Calculated properties

Crystal  Space group  Case  Method  Remark  Result
Ba2Ag  P-3m1  Cd substituting for Ag, 1 in 9  PBEsol  -  density of states N(E) averaged over approximately E_F ± 0.4 eV 1.056 states/eV per atom
TiPd₇  C2/m, monoclinic  -  HSE06  -  density of states N(E) averaged over approximately E_F ± 0.4 eV 0.527 states/eV per atom
Ba2Ta5Nb3O12  Fmmm  -  TM  -  density of states N(E) averaged over approximately E_F ± 0.4 eV 0.223 states/eV per atom
RbTi₅Se₈  C2/m, monoclinic  neutral native Ti interstitial, calculated in a cell of 28 atoms  r2SCAN+SOC  -  density of states N(E) averaged over approximately E_F ± 0.4 eV 0.682 states/eV per atom
MoReS₃Te  Pm, monoclinic  -  LDA  -  density of states N(E) averaged over approximately E_F ± 0.4 eV 0.442 states/eV per atom
B2 IrAl  Pm3̄m, cubic  W at the Ir position, 1 out of 16  WC  doubtful: a missing or small moment may come from starting with too little spin, or none  density of states N(E) averaged over approximately E_F ± 0.4 eV 0.268 states/eV per atom
La₃In₄Ge  I4/mcm, tetragonal  Sb at the Ge position, 1 out of 4  r2SCAN  -  density of states N(E) averaged over approximately E_F ± 0.4 eV 0.601 states/eV per atom
Hf₂Zr₃NbN₆  P4mm, tetragonal  C at the N position (next to 1 Hf and 5 Zr), 16.7% C doping  HSE06  -  density of states N(E) averaged over approximately E_F ± 0.4 eV 0.224 states/eV per atom
TaRuNiCu  Pmmm, orthorhombic  Pd at the Cu position, 1 out of 8  HISS  -  density of states N(E) averaged over approximately E_F ± 0.4 eV 0.169 states/eV per atom
Ti₂NbAl₉  I4/mmm, tetragonal  neutral Nb on the Ti site, calculated in a cell of 48 atoms  r2SCAN  -  density of states N(E) averaged over approximately E_F ± 0.4 eV 0.314 states/eV per atom
NbCu₂  P6₃/mmc, hexagonal  -  r2SCAN  -  density of states N(E) averaged over approximately E_F ± 0.4 eV 1.052 states/eV per atom
Mn4Al13Si4  I-4m2  -  r2SCAN  -  density of states N(E) averaged over approximately E_F ± 0.4 eV 0.392 states/eV per atom; spin polarisation in the vicinity of the Fermi level 10.49 %
hexagonal GaTe  P63/mmc  Pd substituting for Ga, 1 in 16  r2SCAN+D3(BJ)  -  density of states N(E) averaged over approximately E_F ± 0.4 eV 0.146 states/eV per atom
Ag3Al4  R3m  -  r2SCAN  doubtful  density of states N(E) averaged over approximately E_F ± 0.4 eV 0.266 states/eV per atom
blue gold (AuIn₂)  -  -  HSE06  doubtful  density of states N(E) averaged over approximately E_F ± 0.4 eV 0.248 states/eV per atom
HfTa5Mn6  Cmmm  -  PBEsol  -  density of states N(E) averaged over approximately E_F ± 0.4 eV 0.558 states/eV per atom
V6CrGe  Pm-3  neutral V-on-Cr antisite, 32-atom cell  r2SCAN  -  density of states N(E) averaged over approximately E_F ± 0.4 eV 0.904 states/eV per atom
Co₅NiAl₆  P2/m, monoclinic  -  HSE12s  -  density of states N(E) averaged over approximately E_F ± 0.4 eV 0.256 states/eV per atom
Cu₂AgIn₂Sn  P4̄m2, tetragonal  -  HSE06  -  density of states N(E) averaged over approximately E_F ± 0.4 eV 0.297 states/eV per atom
Y₅AgZn₂  Fmmm, orthorhombic  -  rev-vdW-DF2  -  density of states N(E) averaged over approximately E_F ± 0.4 eV 1.187 states/eV per atom
Ti₅Nb₃CN₇  Cm, monoclinic  -  HSE06  -  density of states N(E) averaged over approximately E_F ± 0.4 eV 0.307 states/eV per atom
Zr₅Sn₃  P6₃/mcm, hexagonal  Al at the Sn position, 1 out of 12  PBEsol  -  density of states N(E) averaged over approximately E_F ± 0.4 eV 0.630 states/eV per atom
Mg₃Au₂Zn  P4/mmm, tetragonal  neutral Au-site vacancy, calculated in a cell of 24 atoms  HSE06  -  density of states N(E) averaged over approximately E_F ± 0.4 eV 0.254 states/eV per atom
Ti2Si  I4/mcm  -  PBEsol  -  density of states N(E) averaged over approximately E_F ± 0.4 eV 0.639 states/eV per atom
Hf₂AlGa₅  Cmmm, orthorhombic  -  BEEF-vdW  -  density of states N(E) averaged over approximately E_F ± 0.4 eV 0.321 states/eV per atom; mixing energy relative to HfGa₃ and HfAl₃ in the I4/mmm structure 24.32 meV atom⁻¹
Nb3N2  R-3c  -  r2SCAN  -  density of states N(E) averaged over approximately E_F ± 0.4 eV 0.428 states/eV per atom
Sc₄Ge₂O  I4/mmm, tetragonal  Bi at the Ge position, 1 out of 10  PBEsol  -  density of states N(E) averaged over approximately E_F ± 0.4 eV 0.780 states/eV per atom
AlB2-type ScB2  P6/mmm  Na substituting for Sc, 1 in 8  PBEsol  -  density of states N(E) averaged over approximately E_F ± 0.4 eV 0.250 states/eV per atom
Ta₂Co₆B  Fm3̄m, cubic  N at the B position, 1 out of 4  AM05  -  density of states N(E) averaged over approximately E_F ± 0.4 eV 0.594 states/eV per atom; total spin magnetic moment of the cell 0.019 Bohr magnetons; maximum spin magnetic moment on a single atom 0.001 Bohr magnetons
Hf₃Mn₂Ir  P4/mmm, tetragonal  -  LDA (VWN)  -  density of states N(E) averaged over approximately E_F ± 0.4 eV 0.869 states/eV per atom; spin polarisation in the vicinity of the Fermi level -16.32 %; maximum spin magnetic moment on a single atom 0.265 Bohr magnetons
Ca5Bi3  P63/mcm  -  LDA  -  density of states N(E) averaged over approximately E_F ± 0.4 eV 0.321 states/eV per atom
V₃W  P4/mmm, tetragonal  -  HSE06  -  density of states N(E) averaged over approximately E_F ± 0.4 eV 1.077 states/eV per atom